Computed values

optB88-vdW//rev-vdW-DF2 run on reaction AlH2(Me-amd)* → AlH(Me-amd)* + H* on Ir(111), Me-amd: N,N'-dimethylacetamidinate (remark: the same calculation in rev-vdW-DF2 missed its lab check) finished: transition-state energy referenced to the vapor-phase reactant = -3.93 eV
optB88-vdW//rev-vdW-DF2 run on the reaction CH3CHCH2* → CH2CHCH2* + H* on Rh(111) precovered with 9.9 CO per nm², 1.01 nm² cell (remark: the same calculation in rev-vdW-DF2 missed its lab check on clean surfaces' barriers; any barrier to entering the layer is left out) finished: transition-state energy referenced to the vapor-phase reactant = 0.10 eV